Computed values

bare TiN(100), reaction GaCl3 → GaCl2* + Cl*, 1.16 nm² cell; rev-vdW-DF2//r2SCAN+rVV10 (remark: r2SCAN+rVV10 missed its lab check on barriers; a higher saddle may lie on the way; other bonds change too; the adsorbed molecule has a nearly broken bond; the saddle may be that of another motion); Ea from the adsorbed state 0.45 eV
aqueous cleavage of the Si-O bond of Si(OPO(OH)2)(OSiH3)2-OSiH3 (a cluster model of SiO2) by H3PO4, associative attack at 1 molar etchant, with 3 more water molecules included explicitly; ωB97M-V/C-PCM//B3LYP-D4 (remark: this method missed its lab check; in ωB97M-V/SMD it lies below a neighboring minimum, so is no barrier from that side); Gibbs energy of activation for TS1 measured from the separated reactants (Si-O formation and H transfer, 25 °C) 12.2 kJ/mol; G_rel of the 2nd TS (H transfer, 25 °C, reference: reactants at infinite separation) 32.1 kJ/mol
clean, distorted cubic TaN(100) surface, surface N atom (bonded to 4 Ta, and to C of the adsorbate; 0.3 Å above the adsorbate-free surface's top heavy atom) beside intact adsorbed HCOOH, θ = 0.65 nm⁻²; r2SCAN on r2SCAN+rVV10 geometries (remark: the thin slab distorts; the surface is metastable, as it has a lower form; at best metastable, as a reacted form is lower); ground-state Bader charge of N -1.47 e; Bader charge of N with the core hole (hole charge included) -1.31 e
AlN, Be replacing Al (Be_Al), charge state -1; PBEsol; distance between Be and its nearest N neighbour 1.82 angstrom; bond-stretching force constant k between Be and its nearest N neighbor 1.6 eV/Å²; beryllium–nitrogen separation for the 2nd through 4th closest neighboring nitrogen atoms 1.84 angstrom; k_stretch(Be–N) for the 2nd–4th closest N atoms to Be 1.1 eV/Å²
gas-phase reaction AlMe2Cl(NMe3) → AlMe2Cl + NMe3; ωB97M-V//PBE0-D3(BJ) (remark: this method missed its lab check); bond dissociation enthalpy, ΔH_298 134.7 kJ/mol; reaction free energy at 298 K and 1 bar 82 kJ/mol; reaction free energy at 500 K and 1 bar 46 kJ/mol; reaction free energy at 700 K and 1 bar 12 kJ/mol
baddeleyite-type HfO₂, Ru replacing Hf (Ru_Hf), charge -1, spin 1/2, about C1 symmetry, nucleus: Hf with 7 O at 2.04 to 2.25 Å, 3.32 Å from the atom with the most spin; PBEsol on HSE06 geometries (remark: hardly checked against measurements for such a metal; the isotropic part lacks core polarization); A_iso(¹⁷⁷Hf) 13.4 MHz; b(¹⁷⁷Hf) in A∥ = a + 2b 0.73 MHz
nitrided SiO₂/4H-SiC(112̄0), Si dangling bond (backed by two C and one N) (charge +1; 0.9 Å into the 4H-SiC from the interface; nearest its centre are Si at 0.0 Å, N at 1.7 Å and C at 1.8 Å) in a stack; PBEsol on HSE06 geometries (remark: atoms' shifts narrowly missed their lab check; one small model of the interface); average initial-state Si 2p BE shift due to the defect for the 3 atoms in the lower-valued of 2 groups 3.2 Å from its center 0.54 eV; defect-induced initial-state Si 2p binding-energy shift for one atom 3.2 Å from the defect center (higher-valued of 2 site types at that distance) 0.60 eV; average initial-state C 1s BE shift due to the defect for 3 atoms 3.3 Å from its center 0.57 eV; defect-induced N 1s core-level binding-energy shift without final-state effects, for an individual atom 3.4 Å from the defect centre 0.48 eV; defect-induced O 1s core-level binding-energy shift without final-state effects, for an individual atom 3.5 Å from the defect centre 0.54 eV
tetragonal ZrO₂ (P42/nmc) doped with nitrogen on 3.12% of the anion sites, charge-balanced by oxygen vacancies on 1.56% of the O sites, epitaxially constrained to the polar phase's 0% biaxially strained (111) plane, in its own most stable orientation, Zr₃₂O₆₁N₂ cell; LDA (remark: the same calculation in r2SCAN+rVV10 missed its lab check); average clamped static dielectric constant 38.3; static permittivity normal to the film at fixed strain, with its fourfold axis at about 55° to the film's normal 37.4; smallest principal component of the clamped static dielectric tensor 21.6; intermediate principal component of the static permittivity tensor (clamped) 46.0; largest eigenvalue of the static dielectric tensor at fixed strain 47.3
amorphous In-Zn-O with In:Zn = 1:1, O atom (of a hydroxyl; neighbours Zn at 2.08 Å (which has 4 O), Zn at 2.08 Å (4 O), Zn at 2.23 Å (4 O); H at 0.971 Å; 0.97 Å from the defect) at interstitial H (charge +1; as a hydroxyl; nearest metals Zn at 2.5 Å, Zn at 2.6 Å, Zn at 2.6 Å, Zn at 2.7 Å and Zn at 2.7 Å), broadening width 1 eV, energies corrected to reproduce the experimental peak in ZnO; LAK with a full core hole on r2SCAN geometries (remark: not checked against measurements; a learned potential made the glass; the structure isn't a minimum in HSE06; includes a lasting rearrangement of the glass); cross section at the 1st of 2 maxima in the O K-edge NEXAFS spectrum 1.81 Mb; O K-edge XAS intensity at the top of peak 2 of 2 (as a cross section) 0.55 Mb
gas-phase reaction Ni(dmap)2 → Ni(dmap)(CH3) + CH3N(CH3)CH2CHO, dmap: 1-dimethylamino-2-propoxide; ωB97M(2)//PBE0-D3(BJ) (remark: not checked against measurements; far from the other functionals; a ground state's spin is unsure); reaction enthalpy at 298 K 296.1 kJ/mol
β-Si₃N₄, H-Mg pair (Hᵢ–Mg_Si), Cs geometry, charge q = 0; RPBE at r2SCAN's lattice; H-N bond distance at the defect site 1.035 angstrom
amorphous In-Ga-Zn oxide (In:Ga:Zn = 1:2:1), O atom (bonded to 2 In, 1 Ga and 1 Zn; 2.96 Å from the defect) at interstitial H (charge -1; as a hydroxyl; nearest metals Ga at 2.3 Å, In at 2.4 Å, Ga at 2.6 Å, Zn at 2.6 Å and In at 2.6 Å); LAK on r2SCAN geometries (remark: such values missed their lab check; a learned potential made the glass; metals trap two of the electrons, and in HSE06 such forms are almost never as stable as charge +1; includes a lasting rearrangement of the glass); ¹⁷O quadrupolar coupling constant C_Q 2.21 MHz